formula & case & theory & d(C–H) [Å] & d(C–O) [Å] & height h above the top non-H atom of the adsorbate-free slab [Å] \\
\hline
α-quartz SiO2(0001) with 9.7 F per nm² & C atom (bonded to 3 H and O) of intact adsorbed MeOH, coverage = 0.70/nm2 & r2SCAN+rVV10 & 1.09 & 1.44 & 1.6 \\